Calculated properties

Q: What does r2SCAN+rVV10 shifted to the HSE06 gap give for the sodium copper chloride Na3CuCl6 (No. 166)?
A: The n(E ⊥ c) at 589 nm is 1.72 and the n (E ∥ c, λ = 589 nm) is 1.90.

Task: estimate the r2SCAN shifted to the HSE06 gap result for Ca9O2F14 (No. 147).
Answer: n(E ⊥ c) at 589 nm 1.51 and n (E ∥ c, λ = 589 nm) 1.52

Task: estimate the r2SCAN+rVV10 shifted to the HSE06 gap result for Rb11O5Br (No. 12).
Answer: refractive index at 589 nm for light polarized at 8° to a 1.86, refractive index at 589 nm for light polarized along b 2.10 and refractive index at 589 nm nearly normal to the ab plane 2.49

Task: estimate the r2SCAN+rVV10 shifted to the HSE06 gap result for C24H22CuN4O8 (No. 2).
Answer: refractive index at 589 nm for light polarized at 30° to a 1.60, n at 589 nm along the indicatrix axis 43° from the crystallographic c axis 1.73 and index of refraction at 589 nm along a principal axis tilted 40° from b 1.86